First-principles data

r2SCAN gives interstitial H in the GeO2/Ge(110) interface region (amorphous GeO2 layer, 5.6 Å away from interface 2, bonded to 1 oxygen atom(s) when the charge is +1 and 1 when it is -1) (remark: one site in one model; shallow levels aren't counted) a thermodynamically stable charge state across the entire band gap of Ge of 1 e.